Task: estimate the r²SCAN result for Si at the Σ3 (112)[1-10] symmetric tilt grain boundary in fcc Cu (substituting for Cu 3.0 Å from the boundary plane, one solute atom per 0.63 nm²) (remark: this method missed its lab check).
Answer: energy of the segregated solute minus that of the solute on a substitutional site in bulk Cu -0.11 eV